Calculated properties

clean (111) surface of silicon in its 2×2 adatom reconstruction, reaction SiH2Cl2(g) → SiHCl2* + H* (dissociative adsorption; SiHCl2 goes to the Si adatom and H to the Si rest atom) at an adatom and the nearest rest atom (bare Si and bare Si), 1.54 nm² slab cell by RPBE//r2SCAN+rVV10 (remark: not checked against measurements) → adsorption energy prior to reaction, negative for binding 0.18 eV, energy change on going from the separated reactants to the product -1.39 eV